Computed values

Crystal & Symmetry & Case & Theory & Result \\
\hline
AuIn2 & Fm-3m & substitutional Y on the In site (YIn), 1 out of 16 & MACE-MPA-0 (machine-learned potential) & substitution energy E_sub -0.98 eV \\
NaZnSO4F & C2/c & substitutional P on the O site (PO) (site 2 of 2), 1 out of 16 & TASK & calculated HOMO-LUMO energy gap ΔEHL 1.924 eV \\
RhCoNiAl3 & P3m1 & substitutional In on the Al site (InAl) (next to 6 Al, 3 Co, 2 Ni and 3 Rh), with 5.56% indium & hybrid DFT (HSE06) & N(E) within ~0.4 eV of EF 0.214 states/eV per atom; electron spin polarization in an energy window around EF 23.91 %; largest local magnetic moment (spin contribution) 1.613 Bohr magnetons \\
PdAuCu2In4Sn8 & C2/m & - & PET-OMat-S (machine-learned potential) & V/N 25.4 Å^3/atom \\
La3RuTe & C2/m & - & DFT (r2SCAN) & V/N 30.5 Å^3/atom \\
HfTa2Zr3GaBi2 & Amm2 & - & DFT-LDA & V/N 20.5 Å^3/atom \\
CaY5Ru4 & P4/mmm & - & MACE-MPA-0 (machine-learned potential) & heat of formation -0.26 eV atom⁻¹ \\
(110)-oriented AgCuAl3 surface & I4mm & thickness t = 11.9 Å & hybrid DFT (HSE06) & electron work function 4.31 eV \\